beta1-trinickel silicide, -1% uniaxial strain along [110] | GFN1-xTB (tight binding) | lowest q = 0 optical phonon frequency ν$_{opt}$ (minus sign if imaginary): -48.82 cm^-1
silver aluminum selenide [P3m1], on the lattice of AgAlS2 | PBEsol | lowest q = 0 optical phonon frequency ν$_{opt}$ (minus sign if imaginary): 67.36 cm^-1 | orientationally averaged electronic relative permittivity ε$_r$,∞: 10.11 | n$_{avg}$ (long-wavelength limit, mean over directions): 3.179 | birefringence n$_∥$ − n$_⊥$ relative to the optic axis: 0.095 [lab value: unstrained AgAlSe2 (chalcopyrite, I-42d): refractive index 2.47]
Co$_2$NiAl$_3$ [C2/m], -4.5% biaxial strain in the (001) plane | PBEsol | lowest q = 0 optical phonon frequency ν$_{opt}$ (minus sign if imaginary): 184.8 cm^-1
AlBiO$_4$ [Cmmm] | r2SCAN | lowest q = 0 optical phonon frequency ν$_{opt}$ (minus sign if imaginary): 124.6 cm^-1
Ba$_2$HgO$_2$Br$_2$ [C2/m], -1.2% uniaxial strain along [001] | PBEsol | lowest q = 0 optical phonon frequency ν$_{opt}$ (minus sign if imaginary): 62.35 cm^-1 | orientationally averaged electronic relative permittivity ε$_r$,∞: 4.044 | n$_{avg}$ (long-wavelength limit, mean over directions): 2.011
CsFeF6 [R-3m] | WC | lowest q = 0 optical phonon frequency ν$_{opt}$ (minus sign if imaginary): 22.33 cm^-1
Mg5S3Se2 [Cm], -2.4% biaxial strain in the (001) plane | r2SCAN | lowest q = 0 optical phonon frequency ν$_{opt}$ (minus sign if imaginary): 63.66 cm^-1 | orientationally averaged electronic relative permittivity ε$_r$,∞: 3.986 | n$_{avg}$ (long-wavelength limit, mean over directions): 1.997
cubic zinc telluride, +1.5% shear strain between [110] and [001] | PBEsol | lowest q = 0 optical phonon frequency ν$_{opt}$ (minus sign if imaginary): 180.6 cm^-1